We ran rev-vdW-DF2 on the Langmuir–Hinshelwood step Nb(CH$_{3}$)* + H* → Nb* + CH$_{4}$* on Si-terminated NbSi$_{2}$(10$\bar{1}$2) (remark: the surface itself rearranges; the saddle is only one stage's, and another may be higher; DFT didn't follow the whole path) and found that its niobium-carbon distance in the activated complex (bond being broken) is 2.24 Å, its C-H bond length in the transition state (forming bond) is 1.52 Å, its absolute value of the transition-state imaginary frequency, frozen slab is 1031 cm^-1, its net Bader charge of the adsorbate at the transition state is 0.45 e and its zero-point energy contribution to the forward activation barrier is 0.00 eV.